Task: estimate the DFT-r2SCAN result for carbon at the Σ7 (321)[-111] symmetric tilt grain boundary in fcc copper (one impurity atom per 0.96 nm²) (remark: only its sign was checked against measurements).
Answer: Rice-Wang ΔW_sep per solute, no solute migration to a better surface site after cleavage (< 0 embrittling) 0.13 eV and work of separation with solute minus that without, per area (solute not moved to another surface site after cleavage) 0.02 J m-2